formula, space group, functional, result
Ni₈MgCa₃, R3m, r²SCAN, elastic tensor component C11 180 GPa; elastic tensor component C12 75.6 GPa; elastic tensor component C13 69.0 GPa; elastic tensor component C33 185 GPa; elastic tensor component C44 46.5 GPa; elastic tensor component C14 -8.6 GPa
MnZn₃Se₄, P4̄3m, r²SCAN, elastic tensor component C11 82.3 GPa; elastic tensor component C12 51.1 GPa; elastic tensor component C44 34.1 GPa
C4H2CsN3O4, P21/c, r2SCAN+rVV10, elastic tensor component C46 10.3 GPa
Ti₂Si, P6̄2m, r²SCAN, elastic tensor component C11 279 GPa; elastic tensor component C12 90.9 GPa; elastic tensor component C13 101 GPa; elastic tensor component C33 197 GPa; elastic tensor component C44 103 GPa
LaPtSi2, Cmcm, r²SCAN, elastic tensor component C11 195 GPa; elastic tensor component C12 91.6 GPa; elastic tensor component C13 70.3 GPa; elastic tensor component C22 215 GPa; elastic tensor component C23 90.5 GPa; elastic tensor component C33 210 GPa
B2 IrY, -, r²SCAN, elastic tensor component C11 180 GPa; elastic tensor component C12 115 GPa; elastic tensor component C44 58.5 GPa
CaLa2F8, C2/m, r²SCAN, elastic tensor component C11 121 GPa; elastic tensor component C12 67.9 GPa; elastic tensor component C13 43.9 GPa; elastic tensor component C22 200 GPa; elastic tensor component C23 94.9 GPa; elastic tensor component C33 126 GPa
NaB₁₅, I2₁2₁2₁, r²SCAN, elastic tensor component C44 173 GPa; elastic tensor component C55 161 GPa; elastic tensor component C66 260 GPa
MgZrPd6, P4/mmm, r²SCAN, elastic tensor component C11 259 GPa; elastic tensor component C12 80.3 GPa; elastic tensor component C13 142 GPa; elastic tensor component C33 205 GPa; elastic tensor component C44 91.9 GPa; elastic tensor component C66 29.9 GPa
Ti₆ON₅, C2/m, r²SCAN, elastic tensor component C11 501 GPa; elastic tensor component C12 163 GPa; elastic tensor component C13 167 GPa; elastic tensor component C22 497 GPa; elastic tensor component C23 176 GPa; elastic tensor component C33 484 GPa
W₂CuTmO₈, P2/c, r²SCAN, elastic tensor component C44 31.3 GPa; elastic tensor component C55 42.3 GPa; elastic tensor component C66 57.9 GPa; elastic tensor component C15 -9.1 GPa; elastic tensor component C25 28.8 GPa; elastic tensor component C35 -4.0 GPa
CuCoYGe₂, I4̄m2, r²SCAN, elastic tensor component C11 193 GPa; elastic tensor component C12 56.0 GPa; elastic tensor component C13 82.5 GPa; elastic tensor component C33 203 GPa; elastic tensor component C44 78.1 GPa; elastic tensor component C66 67.1 GPa